According to r2SCAN meta-GGA, hexagonal ScHoB4 (space group P6/mmm) has a resistivity ρ at 300 K of 12 uOhm cm.
At the r2SCAN meta-GGA level, tetragonal Ga4Sr (space group I4/mmm) shows a solar-weighted absorptance of a planar surface of 38 %, a localised surface plasmon Q factor (−ε_1/ε_2) for 800 nm light of 0.00, a 800 nm reflectivity of 55 %, a luminous transmittance in daylight (10 nm film) of 16 % and a difference in reflectivity between polarization directions at a wavelength of 800 nm of 5 points.
At the r2SCAN meta-GGA level, BaPtSe2 (space group P4/mbm) shows a mass density of 7.83 g/cc, an energy above the lowest-energy combination of other phases of 31 meV per atom and a cohesive energy E_c of 4.56 eV atom⁻¹.
According to r2SCAN meta-GGA, orthorhombic CdNa2SiO4 (space group Pmn2_1) has a heat of formation of -2.2 eV atom⁻¹.
According to r²SCAN+rVV10, rhombohedral CdCN2 (cadmium cyanamide) (space group R-3m) has a bulk modulus K of 103 GPa.
At the DFT (PBEsol) level, trigonal Pd2RhCsSb2 (space group P-3m1) shows a heat of formation of -0.4 eV atom⁻¹.
At the HSE06 hybrid DFT level, cubic SnPtZr (space group F-43m) shows a calculated band-gap energy of 1.3 eV.
According to phonons alone in PBEsol, at 300 K, orthorhombic IrScH (space group Pmma) has an electron mean free path λ (300 K) of 13.2 nm.
At the r2SCAN meta-GGA level, orthorhombic LiBO2 (lithium metaborate) (space group Pca2_1) shows a static dielectric constant ε_0 of 6.
According to r²SCAN+rVV10, triclinic Sn2GaTlSe6 (space group P1) has a static dielectric constant ε_0 of 17.
At the optB86b-vdW level, rhombohedral BiTe3 (space group R-3m) shows a volume per atom of 34 Å3/atom.
At the optB88-vdW level, triclinic Hg2SCN (space group P-1) shows a total magnetic moment per atom of 0.0 μ_B/atom.
According to linear response in PBEsol, Ru2Pd2Be3 (space group I4/mmm) has a λ of 0.49.
At the r2SCAN meta-GGA level, rhombohedral Ga6Zn2YP8 (space group R-3m) shows a heat of formation of -0.6 eV atom⁻¹.
At the HSE06 hybrid DFT level, rhombohedral Ba2SeS (space group R-3m) shows a calculated smallest valence-to-conduction band separation at the same k-point of 3.11 eV, a mass density of 4.62 g/cc and an energy above the lowest-energy combination of other phases of 5 meV per atom.
At the r²SCAN+rVV10 level, orthorhombic ZrZnNI3 (space group Pmmn) shows a total magnetic moment per atom of 0.0 μ_B/atom.
At the r²SCAN+rVV10 level, rhombohedral Mn4Se3S (space group R-3m) shows a mass density of 5.35 g/cc, an energy above the lowest-energy combination of other phases of 30 meV per atom and a cohesive energy E_c of 4.07 eV atom⁻¹.
According to r2SCAN meta-GGA, HfP (space group P63/mmc) (wavelength: 633, thickness: 10) has a minimum plasma frequency over polarization directions of 3.96 eV, a principal plasma energy ratio ħω_p,mid/ħω_p,max of 0.76, a 633 nm reflectivity of 45 %, a localised surface plasmon Q factor (−ε_1/ε_2) for 633 nm light of 0.00, a lightness in CIE L*a*b* colour space of 71 and an a* of 3.
At the r2SCAN meta-GGA level, tetragonal AlBe3Pd2Ru2 (space group P4/mmm) shows a mass density of 8.39 g/cc, a cohesive energy E_c of 4.98 eV atom⁻¹ and an electronic density of states at the Fermi level N(E_F) of 0.513 per eV per atom.
At the DFT (PBE) level, triclinic MgCa2Si3N6 (space group P1) shows a mass density of 3.14 g/cc, an energy above the lowest-energy combination of other phases of 23 meV per atom and a cohesive energy E_c of 5.39 eV atom⁻¹.
At the HSE06 hybrid DFT level, ZrBr4 (space group P2/c) shows a calculated smallest valence-to-conduction band separation at the same k-point of 3.83 eV.
At the r²SCAN+rVV10 level, monoclinic Al2CuGe2As5 (space group C2) shows a heat of formation of -0.3 eV atom⁻¹.
At the HSE06 hybrid DFT level, tetragonal CuRbO (space group I4/mmm) shows a calculated smallest valence-to-conduction band separation at the same k-point of 2.76 eV.
According to r²SCAN, from the optical spectrum, trigonal MgCs4C16 (space group P-3m1) has a free-carrier plasma frequency ω_p of 2.89 eV.